Computed values

r²SCAN gives substitutional Pt on the W site in tungsten trioxide (WO$_3$) (No. 14) (remark: the spin is unsure; this charge state isn't settled) a μ_Pt in the PAW sphere at defect charge state q = +4 of 0.61 Bohr magnetons, a μ_Pt in the PAW sphere at defect charge state q = +1 of 0.72 Bohr magnetons, a μ_Pt in the PAW sphere at defect charge state q = 0 of 0.58 Bohr magnetons and a μ_Pt in the PAW sphere at defect charge state q = -1 of 0.20 Bohr magnetons.